DFT results

C₂₀H₂₈CuNa₂O₂₆ (space group C2/m) by r2SCAN+rVV10 => Bader volume averaged over Na sites 8.5 Å^3, Bader volume averaged over Cu sites 9.1 Å^3, Bader volume averaged over H sites 2.2 Å^3, Bader volume averaged over C sites 7.5 Å^3, Bader volume averaged over O sites 17.5 Å^3
AlNb₂Te₄ (space group P2₁/c) by r2SCAN+rVV10 => Bader volume averaged over Al sites 10.8 Å^3, Bader volume averaged over Nb sites 15.9 Å^3, Bader volume averaged over Te sites 35.9 Å^3
CrF₈Sr₂ (space group C2/m) by r2SCAN+U => Bader volume averaged over Sr sites 16.4 Å^3, Bader volume averaged over Cr sites 6.4 Å^3, Bader volume averaged over F sites 15.4 Å^3
IrRuV₂ (space group Amm2) by r2SCAN => Bader volume averaged over V sites 9.2 Å^3, Bader volume averaged over Ru sites 16.7 Å^3, Bader volume averaged over Ir sites 19.3 Å^3
F₆RuY (space group R-3) by r2SCAN => Bader volume averaged over Y sites 12.6 Å^3, Bader volume averaged over Ru sites 12.3 Å^3, Bader volume averaged over F sites 16.0 Å^3
Mg2ZrIr (space group F-43m) by r2SCAN => Bader volume averaged over Mg sites 6.1 Å^3, Bader volume averaged over Zr sites 16.8 Å^3, Bader volume averaged over Ir sites 42.2 Å^3
BeLa₂O₅Sr (space group Pna2₁) by r2SCAN => Bader volume averaged over Sr sites 15.1 Å^3, Bader volume averaged over La sites 17.6 Å^3, Bader volume averaged over Be sites 1.3 Å^3, Bader volume averaged over O sites 13.6 Å^3
InPd₂Sc₄Zn (space group R-3m) by r2SCAN => Bader volume averaged over Sc sites 11.7 Å^3, Bader volume averaged over Pd sites 27.9 Å^3, Bader volume averaged over Zn sites 23.2 Å^3, Bader volume averaged over In sites 27.3 Å^3
C₁₀H₁₄N₂O₅ (space group P1) by r2SCAN+rVV10 => Bader volume averaged over C sites 7.4 Å^3, Bader volume averaged over H sites 5.4 Å^3, Bader volume averaged over O sites 16.1 Å^3, Bader volume averaged over N sites 12.2 Å^3
K₃LiO₄Rh (space group C2/c) by r2SCAN => Bader volume averaged over K sites 19.2 Å^3, Bader volume averaged over Li sites 2.8 Å^3, Bader volume averaged over Rh sites 17.9 Å^3, Bader volume averaged over O sites 16.6 Å^3
Ru₂Ta₃ (space group P4/mmm) by r2SCAN => Bader volume averaged over Ta sites 14.7 Å^3, Bader volume averaged over Ru sites 18.4 Å^3
La₅RhZn₄ (space group P4/mmm) by r2SCAN => Bader volume averaged over La sites 24.6 Å^3, Bader volume averaged over Rh sites 27.1 Å^3, Bader volume averaged over Zn sites 26.7 Å^3
K₃Nb₂O₉Pu (space group P-3m1) by r2SCAN+U => Bader volume averaged over K sites 16.4 Å^3, Bader volume averaged over Pu sites 14.4 Å^3, Bader volume averaged over Nb sites 9.0 Å^3, Bader volume averaged over O sites 13.7 Å^3
MnNi₂Y (space group R-3m) by r2SCAN => Bader volume averaged over Y sites 15.9 Å^3, Bader volume averaged over Mn sites 15.1 Å^3, Bader volume averaged over Ni sites 18.0 Å^3
Pd₄Pt₃Zn (space group C2/m) by r2SCAN => Bader volume averaged over Pd sites 14.5 Å^3, Bader volume averaged over Pt sites 16.7 Å^3, Bader volume averaged over Zn sites 10.7 Å^3
Ba3Mo2O8 (space group C2) by r2SCAN+U => Bader volume averaged over Ba sites 23.6 Å^3, Bader volume averaged over Mo sites 12.4 Å^3, Bader volume averaged over O sites 15.5 Å^3
CeH₂O₆P₂ (space group P-3m1) by r2SCAN+rVV10 => Bader volume averaged over Ce sites 16.0 Å^3, Bader volume averaged over H sites 9.9 Å^3, Bader volume averaged over P sites 3.7 Å^3, Bader volume averaged over O sites 17.5 Å^3
Mg3Ag7In2 (space group I4/mmm) by r2SCAN => Bader volume averaged over Mg sites 6.3 Å^3, Bader volume averaged over Ag sites 22.7 Å^3, Bader volume averaged over In sites 21.2 Å^3
Cl₇Nb₃ (space group Cmce) by r2SCAN => Bader volume averaged over Nb sites 14.0 Å^3, Bader volume averaged over Cl sites 26.7 Å^3
AsLa₄Se₃ (space group Pm-3m) by r2SCAN+rVV10 => Bader volume averaged over La sites 23.3 Å^3, Bader volume averaged over As sites 35.4 Å^3, Bader volume averaged over Se sites 32.8 Å^3
CoO₄SrY (space group I4mm) by r2SCAN+U => Bader volume averaged over Sr sites 14.9 Å^3, Bader volume averaged over Y sites 12.7 Å^3, Bader volume averaged over Co sites 7.0 Å^3, Bader volume averaged over O sites 12.1 Å^3
CsRbS₂SeSi (space group C2/m) by r2SCAN+rVV10 => Bader volume averaged over Cs sites 39.5 Å^3, Bader volume averaged over Rb sites 28.8 Å^3, Bader volume averaged over Si sites 6.7 Å^3, Bader volume averaged over Se sites 43.4 Å^3, Bader volume averaged over S sites 37.0 Å^3
C₁₄H₁₈Br₂N₂O₂ (space group P2₁/c) by r2SCAN+rVV10 => Bader volume averaged over C sites 9.3 Å^3, Bader volume averaged over H sites 6.1 Å^3, Bader volume averaged over O sites 17.2 Å^3, Bader volume averaged over N sites 14.0 Å^3, Bader volume averaged over Br sites 36.2 Å^3
GaLa₆Zn₂ (space group Fmmm) by r2SCAN => Bader volume averaged over La sites 30.8 Å^3, Bader volume averaged over Zn sites 28.9 Å^3, Bader volume averaged over Ga sites 31.9 Å^3
Ru₂Sn₂Zn₃ (space group Pnma) by r2SCAN => Bader volume averaged over Ru sites 18.2 Å^3, Bader volume averaged over Zn sites 13.2 Å^3, Bader volume averaged over Sn sites 20.5 Å^3
Al₉Co₃U₂ (space group Cmcm) by r2SCAN => Bader volume averaged over U sites 22.1 Å^3, Bader volume averaged over Co sites 24.7 Å^3, Bader volume averaged over Al sites 11.2 Å^3
AgPd₂Y (space group P4/mmm) by r2SCAN => Bader volume averaged over Y sites 13.6 Å^3, Bader volume averaged over Pd sites 19.8 Å^3, Bader volume averaged over Ag sites 18.4 Å^3
PdSbY (space group P6₃mc) by r2SCAN => Bader volume averaged over Y sites 15.8 Å^3, Bader volume averaged over Pd sites 22.8 Å^3, Bader volume averaged over Sb sites 28.9 Å^3
Cs2BiInCl6 (space group P21/c) by r2SCAN+rVV10 => Bader volume averaged over Cs sites 39.9 Å^3, Bader volume averaged over Bi sites 20.3 Å^3, Bader volume averaged over In sites 27.4 Å^3, Bader volume averaged over Cl sites 35.5 Å^3
Cl₃IrO (space group P4₂/mnm) by r2SCAN+rVV10 => Bader volume averaged over Ir sites 12.8 Å^3, Bader volume averaged over O sites 11.7 Å^3, Bader volume averaged over Cl sites 25.4 Å^3
AgNiP₂Sr₂ (space group P-6m2) by r2SCAN => Bader volume averaged over Sr sites 18.6 Å^3, Bader volume averaged over Ni sites 18.3 Å^3, Bader volume averaged over Ag sites 22.1 Å^3, Bader volume averaged over P sites 26.4 Å^3
La₂Pd₂Pt₄Si (space group I4/mmm) by r2SCAN => Bader volume averaged over La sites 18.9 Å^3, Bader volume averaged over Pd sites 18.4 Å^3, Bader volume averaged over Pt sites 21.8 Å^3, Bader volume averaged over Si sites 8.5 Å^3